DFT results

Calculations on Mg on Hf's site next to Ta on Hf's site in HfO2 (Pca21) (charge -2, spin 1/2, about C1 symmetry, nucleus: Hf with 7 O at 2.05 to 2.25 Å, 3.56 Å from the atom with the most spin) with hybrid DFT (HSE06) (remark: hardly checked against measurements for such a metal; the electron may be partly the host's own; the isotropic part lacks core polarization) yield an isotropic hyperfine coupling constant of ¹⁷⁷Hf of 8.50 MHz and a dipolar ¹⁷⁷Hf hyperfine coupling constant T (A∥ = a_iso + 2T) of -0.26 MHz.